Calculated properties

1. the gas-phase dissociation GaHI⁻ → GaH + I⁻: ωB97M-V//ωB97X-D3(BJ) (remark: not checked against measurements) energy change on dissociation at 0 K 0.87 eV
2. gaseous RuO2(OH), name: hydroxodioxoruthenium: ωB97M-V//ωB97X-D3(BJ) proportion of Ru 4d character in the vertically ionised molecular orbital 64 %, proportion of O 2p character in the vertically ionised molecular orbital 24 %, proportion of Ru 5s character in the vertically ionised molecular orbital 9 %, rms radius of the hole orbital for vertical ionization 1.3 angstrom
3. GaAs (F-43m), Ge on Ga's site at the intrinsic stacking fault on (111), charge +1: HSE06 on r2SCAN geometries (VASP) (remark: not checked against measurements; uncertain by about 0.005 eV from the potential step across the fault) dopant segregation energy at the site closest to the fault plane, taken from the side of the polar fault with the lower dopant energy, negative values meaning segregation is favored -0.004 eV
4. clean copper (111) surface, reaction Hf(NEtMe)4 → Hf(NEtMe)3* + NEtMe* (Hf(NEtMe)4 = tetrakis(ethylmethylamido)hafnium) at a full inhibitor layer of acetylacetone (enol) (bound by Hacac → C5H7O2* + ½ H2; 2.7 per nm²), less one molecule per cell,, 1.48 nm² cell: optB88-vdW//r2SCAN+rVV10 (remark: not checked against measurements; the inhibitors move aside, over an unknown barrier) reaction energy from the separated reactants to the adsorbed products 0.29 eV